Calculated properties

reaction of [WO2F3(H2O)]⁻ with HF in water to give [WOF4(OH)]⁻ and H2O
functional: ωB97M-V/SMD//B3LYP-D4 with no outer waters
remark: not checked against measurements, and ωB97M-V/SMD's mean absolute error on binding constants is 8.1 log units
log K at 25 °C: 3.0
standard Gibbs free energy of reaction at 25 °C: -16.9 kJ/mol